Simulation summary

When the (110) surface of half-Heusler ErNiSb (space group F-43m) (4.4 Å film) is calculated with PET-OMat-S (machine-learned potential), the E_surf is 1.13 J m-2.
We ran MACE-MPA-0 (machine-learned potential) on the (0001) surface of Ir2In3 (space group P-3m1) (16.5 Å film) and found that its E_surf is 0.98 J m-2.
When the (100) face of LaSb₂ (lanthanum diantimonide) (space group P4/nmm) (9.0-Å-thick slab) is calculated with DFT (PBEsol), the E_surf is 0.66 J m-2.
When the (10-10) Co₃Ti₂Si surface (space group P6₃/mmc) (4.1-Å-thick slab) is calculated with optB88-vdW (remark: doubtful: it includes the strain energy of another functional's geometry), the E_surf is 2.92 J m-2.
When the (001) Ni₂PdB surface (space group Cmcm) (10.0-Å-thick slab) is calculated with DFT (r2SCAN), the E_surf is 2.20 J m-2.
When the (10-11) Mo₄Ti surface (space group R-3m) (11.0-Å-thick slab) is calculated with DFT (PBEsol), the E_surf is 3.56 J m-2.
We ran MACE-MPA-0 (machine-learned potential) on the (100) MnRbCs₂O₄ surface (space group Imm2) (9.4-Å-thick slab) and found that its E_surf is 0.36 J m-2.
When the (10-11) Sn₃As₂S₆ surface (space group P-3) (4.4-Å-thick slab) is calculated with HISS (remark: doubtful: it includes the strain energy of another functional's geometry), the E_surf is 0.15 J m-2.
When the (10-10) CaSr₂O₃ surface (space group P-3m1) (12.3-Å-thick slab) is calculated with DFT (PBEsol), the E_surf is 1.59 J m-2.
When the (10-10) Mg₂BaLi₂Si₂ surface (space group R-3m) (6.5-Å-thick slab) is calculated with BLYP (remark: doubtful: it includes the strain energy of another functional's geometry), the E_surf is 0.80 J m-2.
We ran DFT (r2SCAN) on the (001) VTi₂Ge₆ surface (space group C222) (6.7-Å-thick slab) and found that its E_surf is 1.60 J m-2.
We ran DFT (PBEsol) on the (100) Al₂Ga₃InN₆ surface (space group C2) (4.8-Å-thick slab) and found that its E_surf is 2.13 J m-2.
We ran PET-MAD-S 1.6 (machine-learned potential) on the (100) Al₂Ni surface (space group I4/mmm) (6.0-Å-thick slab) and found that its E_surf is 1.69 J m-2.
We ran DFT (r2SCAN) on the (010) AlZn₂Ba₂ surface (space group C2/m) (7.4-Å-thick slab) and found that its E_surf is 0.50 J m-2.
We ran DFT (PBEsol) on the (010) surface of AgCoF4 (space group Cmmm) (10.9 Å film) (remark: not the ground state) and found that its E_surf is 0.18 J m-2.
When the (010) InCuY₄ surface (space group P2₁/m) (7.0-Å-thick slab) is calculated with r2SCAN+SOC (remark: doubtful: it includes the strain energy of another functional's geometry), the E_surf is 1.09 J m-2.
When the (101) RhRuZr₄ surface (space group P4/mmm) (6.2-Å-thick slab) is calculated with DFT (r2SCAN), the E_surf is 1.95 J m-2.
We ran DFT (PBEsol) on the (001) Bi₄Hf₅ surface (space group I4/m) (7.6-Å-thick slab) and found that its E_surf is 1.37 J m-2.
When the (110) Zn₅TiHf₄ surface (space group P4/mmm) (6.8-Å-thick slab) is calculated with PET-OMAD-S (machine-learned potential), the E_surf is 1.93 J m-2.
We ran DFT (LDA) on the (110) GaPd₂Mg surface (space group Fm-3m) (6.5-Å-thick slab) (remark: doubtful: it includes the strain energy of another functional's geometry) and found that its E_surf is 1.29 J m-2.
We ran EAM (force field) on the (110) surface of L10 NiFe (space group P4/mmm) (7.0 Å film) and found that its E_surf is 1.70 J m-2.
We ran DFT (r2SCAN) on the (110) Pt₂WGe₃ surface (space group Pmc2₁) (10.1-Å-thick slab) and found that its E_surf is 1.56 J m-2.
We ran PET-OMat-S (machine-learned potential) on the (010) Mo₂WGe₆ surface (space group Immm) (12.3-Å-thick slab) and found that its E_surf is 1.27 J m-2.
We ran DFT (PBEsol) on the (010) surface of ScZrGe4 (space group Amm2) (7.6 Å film) and found that its E_surf is 1.74 J m-2.